{"formula": "RhCo4", "sg": "P-6m2", "xc": "PET-OMat-S (machine-learned potential)", "elastic constant C44 [GPa]": 88.35, "Poisson's ratio (Hill average)": 0.248}
{"formula": "Zn2SeTe", "sg": "I-42m", "xc": "Stillinger-Weber (force field)", "elastic constant C44 [GPa]": 34.65, "highest zone-centre vibration of the computed cell [cm⁻¹]": 317.6, "Poisson's ratio (Hill average)": 0.316, "longitudinal speed of sound in a polycrystal [km/s]": 4.524, "transverse speed of sound in a polycrystal [km/s]": 2.348, "elastic Debye temperature [K]": 265.6}